First-principles data

Compound; Symmetry; System; Theory; Remark; Effective mass of electrons [m₀]
In₂SSe₂; C2/m, No. 12; nanosheet, 2 layers; r2SCAN+D3(BJ); -; 0.18
BiCuBaSe₃; P2₁/m, No. 11; -; AM05; -; 0.27
Lu₂Y₃LaN₆; C2, No. 5; -; r2SCAN+rVV10; doubtful; 0.20
α-MgCl₂; -; nanosheet, 2 layers; rev-vdW-DF2; -; 0.38
CdI2-type CaI₂; -; -; rVV10; -; 0.70
Sr3V2O8; C2; -; PBEsol; doubtful; 2.02
ordered Hf₁.₇₅Ti₁.₂₅N₄; Pm, No. 6; -; r2SCAN; doubtful; 1.33
CaV2O5; Cmcm; -; HSE06; -; 2.96
Ga₂BP₃; Cm, No. 8; -; LDA; -; 0.31
Bi₃Sr₂Ba₂LiO₁₂; Fmmm, No. 69; -; TASK; -; 0.41
CdK₂GeSe₄; I-42m, No. 121; -; SCAN; -; 0.50
ordered Cs₂Ba₀.₅Sr₀.₅CdAs₂; I-42m, No. 121; -; rMS-RPBEl; -; 0.16